DFT results

crystal; space group; functional; result
MgAgInTe3; Cm; HSE; "density 5.108 g/cm³; mean distance to the nearest neighbour 2.783 Å; lattice constant a 15.18 Å; lattice constant b 4.582 Å; lattice constant c 6.511 Å; β of the conventional cell 115.3 °"
AlGa5Te6; Cm; r²SCAN+D3(BJ); "density 5.156 g/cm³; mean distance to the nearest neighbour 2.547 Å; lattice constant a 17.64 Å; lattice constant b 4.088 Å; lattice constant c 10.55 Å; β of the conventional cell 105.0 °"
BaPt2BAs; I4mm; r²SCAN; "density 10.07 g/cm³; mean distance to the nearest neighbour 2.462 Å; lattice constant a 4.067 Å; lattice constant c 12.22 Å; mean distance from the Pt site to its 2 nearest neighbours 2.140 Å"
Mg2Cu3S4Te; R3m; r²SCAN; "density 3.928 g/cm³; mean distance to the nearest neighbour 2.340 Å; lattice constant a 3.839 Å; lattice constant c 49.19 Å; mean distance from the Cu site to its 4 nearest neighbours 2.300 Å"
AuAg2Zn; P4/mmm; r²SCAN; "density 12.01 g/cm³; mean distance to the nearest neighbour 2.804 Å; lattice constant a 3.966 Å; lattice constant c 4.202 Å; mean distance from the Ag site to its 12 nearest neighbours 2.861 Å"
ordered Si0.5Ge0.5; P63mc; r²SCAN; "density 3.927 g/cm³; mean distance to the nearest neighbour 2.397 Å; lattice constant a 3.912 Å; lattice constant c 12.85 Å; mean distance from the Ge site to its 4 nearest neighbours 2.400 Å"
CaCd3O4; Cmmm; HSE; "density 6.952 g/cm³; mean distance to the nearest neighbour 2.355 Å; lattice constant a 6.657 Å; lattice constant b 9.433 Å; lattice constant c 3.357 Å; mean distance from Cd to its 6 nearest neighbours 2.362 Å"
PbHg3S2Te2; Amm2; r²SCAN; "density 7.531 g/cm³; mean distance to the nearest neighbour 2.678 Å; lattice constant a 4.418 Å; lattice constant b 9.861 Å; lattice constant c 11.42 Å; mean distance from the Pb site to its 4 nearest neighbours 2.978 Å"
HfMoSe4; C2/m; r²SCAN+rVV10; "density 6.947 g/cm³; mean distance to the nearest neighbour 2.604 Å; lattice constant a 13.72 Å; lattice constant b 3.706 Å; lattice constant c 6.211 Å; β of the conventional cell 116.7 °"
CuAu-ordered InGaP2; P-4m2; r²SCAN; "density 4.469 g/cm³; mean distance to the nearest neighbour 2.426 Å; mean distance from In to its 4 nearest neighbours 2.532 Å; mean distance from Ga to its 4 nearest neighbours 2.390 Å"
CuNCO; Cmcm; r²SCAN+D3(BJ); "density 3.475 g/cm³; mean distance to the nearest neighbour 1.379 Å; lattice constant b 9.948 Å; lattice constant c 4.972 Å; mean distance from the Cu site to its 2 nearest neighbours 1.926 Å"
TiNiCu; Cmcm; GGA-PBEsol; "density 7.604 g/cm³; mean distance to the nearest neighbour 2.516 Å; lattice constant a 2.651 Å; lattice constant b 13.35 Å; lattice constant c 4.198 Å; mean distance from the Ni site to its 10 nearest neighbours 2.551 Å"